* a-InZnO (In:Zn = 1:5), Zn atom (bonded to 4 O; 3.33 Å from the defect) at an O vacancy holding one H (charge +1; as H on metal; the missing O was bonded to 2 In and 1 Zn; nearest metals Zn at 2.0 Å, In at 2.1 Å, In at 2.5 Å, Zn at 2.8 Å and Zn at 3.2 Å): r²SCAN (remark: such values missed their lab check; a learned potential made the glass) quadrupole coupling C_Q of ⁶⁷Zn 17.1 MHz, field-gradient asymmetry η 0.82
* a-GaZnO (Ga:Zn = 1:5), Zn atom (bonded to 3 O; to 4 O without the defect; 2.43 Å from the defect) at an O vacancy holding two H (charge +2; as one H on metal and a hydroxyl; the missing O was bonded to 4 Zn; nearest metals Zn at 1.9 Å, Zn at 2.0 Å, Zn at 2.4 Å, Zn at 2.7 Å and Zn at 3.5 Å): HSE06 on r2SCAN geometries (remark: such values missed their lab check; a learned potential made the glass) quadrupole coupling C_Q of ⁶⁷Zn 46.4 MHz